{"compound": "orthorhombic Nb6Mo5Si", "space_group": "Immm, No. 71", "method": "DFT (r2SCAN)", "interband ε2 (0.5 eV)": 79, "interband ε2 (0.75 eV)": 77, "interband ε2 (1 eV)": 55, "interband ε2 (1.25 eV)": 46, "interband ε2 (1.5 eV)": 46, "interband ε2 (2 eV)": 33}
{"compound": "orthorhombic TiCrB4", "space_group": "Immm, No. 71", "method": "DFT (r2SCAN)", "interband ε2 (0.5 eV)": 30, "interband ε2 (0.75 eV)": 34, "interband ε2 (1 eV)": 39, "interband ε2 (1.25 eV)": 37, "interband ε2 (1.5 eV)": 32, "interband ε2 (2 eV)": 21}
{"compound": "tetragonal SrAu3Sn", "space_group": "I4mm, No. 107", "method": "DFT (r2SCAN)", "interband ε2 (0.5 eV)": 42, "interband ε2 (0.75 eV)": 36, "interband ε2 (1 eV)": 32, "interband ε2 (1.25 eV)": 28, "interband ε2 (1.5 eV)": 41, "interband ε2 (2 eV)": 20}
{"compound": "rhombohedral LaScAu4Al2", "space_group": "R-3m, No. 166", "method": "DFT (r2SCAN)", "interband ε2 (0.5 eV)": 52, "interband ε2 (0.75 eV)": 47, "interband ε2 (1 eV)": 32, "interband ε2 (1.25 eV)": 31, "interband ε2 (1.5 eV)": 24, "interband ε2 (2 eV)": 13}
{"compound": "monoclinic CaCu3P2", "space_group": "C2/m, No. 12", "method": "DFT (r2SCAN)", "interband ε2 (3 eV)": 13, "interband ε2 (5 eV)": 8.0}
{"compound": "BaLa2Te3", "space_group": "P-3m1", "method": "r2SCAN+rVV10", "interband ε2 (0.5 eV)": 11, "interband ε2 (0.75 eV)": 25, "interband ε2 (1 eV)": 6.0, "interband ε2 (1.25 eV)": 2.9, "interband ε2 (1.5 eV)": 2.1, "interband ε2 (2 eV)": 3.1}
{"compound": "monoclinic La4AsTe2Se", "space_group": "P2/m, No. 10", "method": "r2SCAN+rVV10", "interband ε2 (3 eV)": 4.2, "interband ε2 (5 eV)": 8.6}
{"compound": "tetragonal CrNi2Pd", "space_group": "P4/mmm, No. 123", "method": "DFT (r2SCAN)", "interband ε2 (0.5 eV)": 117, "interband ε2 (0.75 eV)": 78, "interband ε2 (1 eV)": 62, "interband ε2 (1.25 eV)": 50, "interband ε2 (1.5 eV)": 41, "interband ε2 (2 eV)": 30}
{"compound": "Nd7Pt3", "space_group": "P63mc", "method": "DFT (r2SCAN)", "interband ε2 (3 eV)": 6.8, "interband ε2 (5 eV)": 7.1}
{"compound": "tetragonal NbPt12Zn3", "space_group": "P4/mmm, No. 123", "method": "DFT (r2SCAN)", "interband ε2 (3 eV)": 18, "interband ε2 (5 eV)": 6.2}
{"compound": "monoclinic IrPtB", "space_group": "P21/m, No. 11", "method": "DFT (r2SCAN)", "interband ε2 (0.5 eV)": 74, "interband ε2 (0.75 eV)": 71, "interband ε2 (1 eV)": 40, "interband ε2 (1.25 eV)": 31, "interband ε2 (1.5 eV)": 23, "interband ε2 (2 eV)": 17}
{"compound": "Rh2Zn2B", "space_group": "P4/mbm", "method": "DFT (r2SCAN)", "interband ε2 (3 eV)": 12, "interband ε2 (5 eV)": 9.2}
{"compound": "RuZn4", "space_group": "I4/m", "method": "DFT (r2SCAN)", "interband ε2 (3 eV)": 13, "interband ε2 (5 eV)": 10}
{"compound": "Pt3Se4", "space_group": "Fd-3m", "method": "DFT (r2SCAN)", "interband ε2 (3 eV)": 8.0, "interband ε2 (5 eV)": 5.2}
{"compound": "Zr6CP2", "space_group": "C2/m", "method": "DFT (r2SCAN)", "interband ε2 (3 eV)": 14, "interband ε2 (5 eV)": 11}
{"compound": "orthorhombic Ta2VSi6", "space_group": "C222, No. 21", "method": "DFT (r2SCAN)", "interband ε2 (3 eV)": 21, "interband ε2 (5 eV)": 23}
{"compound": "tetragonal Ni6PdAl", "space_group": "P4/mmm, No. 123", "method": "DFT (r2SCAN)", "interband ε2 (3 eV)": 9.6, "interband ε2 (5 eV)": 5.7}
{"compound": "orthorhombic Ba2AuZn3", "space_group": "Fmmm, No. 69", "method": "DFT (r2SCAN)", "interband ε2 (0.5 eV)": 47, "interband ε2 (0.75 eV)": 44, "interband ε2 (1 eV)": 37, "interband ε2 (1.25 eV)": 30, "interband ε2 (1.5 eV)": 15, "interband ε2 (2 eV)": 9.0}
{"compound": "monoclinic BaLa5S6", "space_group": "C2/m, No. 12", "method": "r2SCAN+rVV10", "interband ε2 (3 eV)": 1.4, "interband ε2 (5 eV)": 3.6}
{"compound": "tetragonal La2AlSn8", "space_group": "P4/mmm, No. 123", "method": "DFT (r2SCAN)", "interband ε2 (0.5 eV)": 139, "interband ε2 (0.75 eV)": 65, "interband ε2 (1 eV)": 46, "interband ε2 (1.25 eV)": 41, "interband ε2 (1.5 eV)": 32, "interband ε2 (2 eV)": 20}
{"compound": "Ti2In", "space_group": "I4/mmm", "method": "DFT (r2SCAN)", "interband ε2 (0.5 eV)": 22, "interband ε2 (0.75 eV)": 23, "interband ε2 (1 eV)": 28, "interband ε2 (1.25 eV)": 26, "interband ε2 (1.5 eV)": 27, "interband ε2 (2 eV)": 21}
{"compound": "orthorhombic ZrPt5Au2", "space_group": "Fmmm, No. 69", "method": "DFT (r2SCAN)", "interband ε2 (3 eV)": 13, "interband ε2 (5 eV)": 8.5}
{"compound": "Au4Bi", "space_group": "Imma", "method": "DFT (r2SCAN)", "interband ε2 (0.5 eV)": 91, "interband ε2 (0.75 eV)": 64, "interband ε2 (1 eV)": 53, "interband ε2 (1.25 eV)": 38, "interband ε2 (1.5 eV)": 29, "interband ε2 (2 eV)": 22}
{"compound": "cubic LaCr3Ti4O12", "space_group": "Im-3, No. 204", "method": "r2SCAN+U", "interband ε2 (3 eV)": 0.91, "interband ε2 (5 eV)": 6.8}